DFT results

r²SCAN run on TiTe2 (R3m), sheet, 4 layers (remark: doubtful) finished: density of states within about 0.2 eV of the Fermi energy = 0.272 states/eV per atom
PBE run on monoclinic HfTiSiGe (Pm), arsenic dopant on a germanium site (As(Ge)) (9-fold site), 25% As doping finished: density of states within about 0.4 eV of the Fermi energy = 0.384 states/eV per atom
PBE run on monoclinic NaLiS2(010) (C2/m), film thickness 9.2 Å finished: E_vac − E_VBM = 4.88 eV
r2SCAN+SOC run on t-PtBi2 finished: density of states within about 0.4 eV of the Fermi energy = 0.359 states/eV per atom
PBE+D3(BJ) run on rhombohedral TiBr3 (R-3), 2D sheet, 1 layer thick finished: density of states within about 0.2 eV of the Fermi energy = 0.750 states/eV per atom, spin polarization near E_F = 100 %, largest on-site spin moment = 0.756 Bohr magnetons
PBE run on tetragonal Y2PtZn(110) (P4/mmm), film thickness 5.0 Å finished: mean NN distance = 2.858 Å, slab thickness d between the centres of the outermost atoms = 2.535 Å, minimum atomic pair distance r_min = 2.798 Å
rev-vdW-DF2 run on monoclinic W4S5Te3 (Cm), vanadium dopant on a tungsten site (next to 5 S and 1 Te), 1/8 substitution (remark: doubtful: it includes the strain energy of another functional's geometry) finished: substitutional energy = -0.49 eV
MACE-MPA-0 (machine-learned potential) run on rhombohedral Mg4CdS5 (R3m) finished: formation enthalpy = -1.26 eV/atom
PBE+D4 run on tetragonal BaTe2 (I4/mcm), neutral vacancy on the tellurium sublattice (V(Te)), Ba-rich limit, 24-atom supercell (remark: doubtful: it includes the strain energy of another functional's geometry) finished: E_form = -1.69 eV
r²SCAN run on Lu4Sb3P (Pm-3m), Ca substituting for Lu (next to 6 Sb), 1 in 16 (remark: doubtful: the k-points may have missed a band edge, or a crossing of bands) finished: calculated largest gap near E_F = 0.341 eV, calculated energy gap between occupied and unoccupied states = 0.000 eV
PBEsol run on orthorhombic In4AlSb5(100) (Imm2), film thickness 6.9 Å finished: E_vac − E_VBM = 4.70 eV
optB88-vdW run on tetragonal Ca2FeO3Cl (P4/nmm) (remark: doubtful) finished: density of states within about 0.4 eV of the Fermi energy = 0.310 states/eV per atom, spin polarization near E_F = -57.90 %
PBE run on rhombohedral Bi(10-11), film thickness 18.9 Å finished: density of states within about 0.2 eV of the Fermi energy = 0.279 states/eV per atom
PBEsol run on monoclinic InAl2P3 (Cm), hafnium dopant on an indium site (Hf(In)) (site 2 of 2), 1/6 substitution (remark: doubtful) finished: net magnetic moment of the simulation cell (spin only) = 0.322 Bohr magnetons, largest on-site spin moment = 0.083 Bohr magnetons
LDA run on Ti2CN (R-3m), neutral N vacancy, 28-atom cell finished: density of states within about 0.4 eV of the Fermi energy = 0.303 states/eV per atom
PBE run on rock-salt SnTe(001), film thickness 19.2 Å finished: mean NN distance = 3.023 Å, slab thickness d between the centres of the outermost atoms = 16.10 Å, minimum atomic pair distance r_min = 2.981 Å